DFT results

| formula | space group | system | functional | result |
|---|---|---|---|---|
| La3CI5 | P-1 | - | r²SCAN+rVV10 shifted to the HSE06 gap | static index of refraction (electronic only) 2.78; ion-clamped dielectric constant 7.74; refractive index at 589 nm 2.49; optical anisotropy Δn in the long-wavelength limit 0.213; birefringence at a wavelength of 589 nm 0.829; threshold energy for direct absorption of 1 per micrometer 0.69 eV |
| Mg5Ag3 | I4/mmm | - | r²SCAN | average Mg Bader charge 1.38 e; average Ag Bader charge -2.29 e |
| ScZr2TiBi2 | I4mm, #107 | - | r²SCAN | mean atomic volume 24 Å³/atom |
| Zn3SeS2 | Cc | - | HSE | calculated lowest direct bandgap 2.99 eV; calculated E_gap with SO coupling 2.94 eV |
| K2HBO2 | Cmc21, #36 | - | r²SCAN | occupation n_3p per K atom 6.0; potassium 3p band centre (filled states only, valence band top at zero) -12.50 eV; occupation n_1s per H atom 1.1; hydrogen 1s band centre (filled states only, valence band top at zero) -3.12 eV; occupation n_2p per B atom 1.4; boron 2p band centre (filled states only, valence band top at zero) -3.64 eV |
| Ca2Ir3InGa4 | P-4m2, #115 | 193Ir Mössbauer parameters | r²SCAN | average isomer shift relative to Ir metal 0.70 mm/s |
| RbAg2SbS4 | P3221, #154 | - | r²SCAN+rVV10 | energy above the hull (EAH) 6 meV/atom; cohesive energy of the solid 3.27 eV atom⁻¹; ρ 4.36 g/cm³; SOC-corrected formation energy -0.481 eV atom⁻¹ |
| C10H9NO5S | P-1, #2 | - | r²SCAN+rVV10 | average Bader volume per C atom 9.2 Å³; average Bader volume per H atom 6.2 Å³; average Bader volume per O atom 17.4 Å³; average Bader volume per N atom 11.2 Å³; average Bader volume per S atom 5.9 Å³ |
| RbPbCo2Cl8 | R-3 | - | r²SCAN+U+rVV10 | Co–Cl nearest-neighbor distance 2.20 Å; Pb–Cl nearest-neighbor distance 2.79 Å; Rb–Cl nearest-neighbor distance 3.54 Å |
| CaMg2Ga6 | Immm | - | r²SCAN | C_abs/V of a small sphere in water (400–700 nm) 8.7 μm²/μm³; C_abs/V of a small sphere in water (700–1350 nm) 4.5 μm²/μm³ |
| TiV2AuN | P4/mmm | - | r²SCAN | colour parameter L* 79; CIE 1976 a* coordinate -2; b* coordinate in CIELAB colour space 2; chroma in the CIE L*a*b* colour space 3 |
| CrAl3 | Pmmn, #59 | - | HSE | calculated Eg 0.0 eV |